Simulation summary

r2SCAN meta-GGA predicts that the (011) surface of Fe2Al3Si3 in P21/c (ending in Si over Si and Fe3Al4Si) has a surface energy of 1.70 J/m².
r2SCAN+U gives a (01-12)-oriented surface of SrMnF6 in R-3m, no. 166 (terminated by F over 2 F) a surface energy of 0.54 J/m².
r2SCAN+rVV10 gives a (0001)-oriented surface of Ba3P2S8 in P-3m1, no. 164 (terminated by Ba over 3 S) a surface energy of 0.44 J/m².
r2SCAN meta-GGA gives a (10-10)-oriented surface of Na2OsO4 in P-62m, no. 189 (terminated by O over O and NaOs) a surface energy of 0.49 J/m².
r2SCAN meta-GGA predicts that a (10-10)-oriented surface of Th7Ir3 in P6_3mc, no. 186 (terminated by Th over 2 Th) has a surface energy of 1.20 J/m².
r2SCAN+rVV10 predicts that a (010)-oriented surface of C2H6KN4O4P in Fdd2, no. 43 (terminated by H (out of NH) over NH (out of NH2), CO, O, H (out of NH2), NH, KP, N (out of NH) and NH2) has a surface energy of 0.38 J/m².
r2SCAN meta-GGA predicts that a (010)-oriented surface of MnFe3Al2 in Cmmm, no. 65 (terminated by FeAl over MnFe) has a surface energy of 1.78 J/m².
r2SCAN+rVV10 gives a (010)-oriented surface of Cu2SiTe3 in Imm2, no. 44 (terminated by CuTe over SiTe) a surface energy of 0.45 J/m².
r2SCAN meta-GGA gives the (001) surface of Sr2ScO3F in P4/nmm (ending in F over Sr) a surface energy of 0.57 J/m².
r2SCAN meta-GGA gives a (110)-oriented surface of TbPdGa2 in Cmcm, no. 63 (terminated by Tb over Pd) a surface energy of 1.47 J/m².
r2SCAN+rVV10 gives a (010)-oriented surface of γ-SeO2 in Pmc2_1, no. 26 (terminated by O over SeO (out of SeO3), 2 O (out of SeO3), Se, O, Se, 2 O and SeO) a surface energy of 0.54 J/m².
r2SCAN+rVV10 predicts that the (0001) surface of BaIn2P2 in P63/mmc (ending in half a plane of Ba over P) (remark: The ionisation energy lies outside the usual range, so it may be wrong) has a surface energy of 1.07 J/m².
r2SCAN meta-GGA predicts that a (111)-oriented surface of PdAl2 in Fm-3m, no. 225 (terminated by Al over Pd) has a surface energy of 1.25 J/m².
r2SCAN meta-GGA predicts that the (110) surface of YB6 in Pm-3m (ending in half a plane of YB2 over 2 B) has a surface energy of 1.65 J/m².
r2SCAN meta-GGA predicts that a (010)-oriented surface of Zr3RuO in Cmcm, no. 63 (terminated by half a plane of O over Zr) has a surface energy of 1.43 J/m².
r2SCAN meta-GGA predicts that a (100)-oriented surface of SrGa2O4 in P2_1/c, no. 14 (terminated by O over Sr) has a surface energy of 1.05 J/m².
r2SCAN meta-GGA predicts that the (011) surface of La3Au4Zn4 in Immm (ending in LaZn over Au) has a surface energy of 0.93 J/m².
r2SCAN meta-GGA gives a (001)-oriented surface of HoPdGa in Pnma, no. 62 (terminated by Ga over Pd) a surface energy of 1.60 J/m².
r2SCAN meta-GGA gives the (11-1) surface of KLiYF5 in P21/c (ending in 2 F over K) a surface energy of 0.40 J/m².
r2SCAN meta-GGA predicts that a (001)-oriented surface of Ca2B6O11 in P2_1/c, no. 14 (terminated by BO (out of BO2) over B, O (out of BO2), O, BO, BO, CaO2, 2 O, BO, Ca, BO, BO, Ca, BO, 2 O, CaO2, BO, BO, O and BO2) has a surface energy of 0.87 J/m².
r2SCAN+U gives a (110)-oriented surface of Sr2Mn2O5 in Pbam, no. 55 (terminated by MnO over Sr) a surface energy of 1.27 J/m².
r2SCAN+U predicts that a (10-1)-oriented surface of Sr2MnMoO6 in P2_1/c, no. 14 (terminated by O over O and O) has a surface energy of 1.00 J/m².
r2SCAN meta-GGA gives a (010)-oriented surface of BaPdSi2 in Pmmn, no. 59 (terminated by Si over BaPd) a surface energy of 0.97 J/m².
r2SCAN meta-GGA gives a (10-10)-oriented surface of MoAl5 in P6_322, no. 182 (terminated by half a plane of Al over MoAl3) a surface energy of 1.70 J/m².
r2SCAN meta-GGA predicts that a (101)-oriented surface of ErFe2Ge2 in I4/mmm, no. 139 (terminated by half a plane of Er over Fe) has a surface energy of 1.68 J/m².
r2SCAN meta-GGA gives a (01-12)-oriented surface of CaSn(BO3)2 in R-3, no. 148 (terminated by half a plane of O over B, O, half a plane of O and CaSn) a surface energy of 0.94 J/m².
r2SCAN+rVV10 predicts that a (100)-oriented surface of SrBi2Ta2O9 in Cmc2_1, no. 36 (terminated by O over Bi) has a surface energy of 0.29 J/m².
r2SCAN meta-GGA gives a (112)-oriented surface of ordered MnNi2Ga0.5Al0.5 in P4/mmm, no. 123 (terminated by Mn2Ni4GaAl over Mn2Ni4GaAl) a surface energy of 1.78 J/m².
r2SCAN meta-GGA gives a (010)-oriented surface of BaSnO2 in P2_1/c, no. 14 (terminated by BaSnO over O) a surface energy of 0.26 J/m².
r2SCAN meta-GGA predicts that a (107)-oriented surface of Co3Ni4 in I4/mmm, no. 139 (terminated by Co3Ni4 over Co3Ni4) has a surface energy of 2.23 J/m².
r2SCAN meta-GGA gives a (10-10)-oriented surface of Zr6FeZn2 in P-62m, no. 189 (terminated by Zr over Zn) a surface energy of 1.60 J/m².
r2SCAN+rVV10 predicts that a (10-10)-oriented surface of Zr2Te3 in R-3, no. 148 (terminated by Zr2Te3 over Zr2Te3) has a surface energy of 0.86 J/m².